Ge<sub>2</sub>MoCrTe<sub>6</sub>, ultrathin sheet / rVV10 / electron affinity: 4.93 eV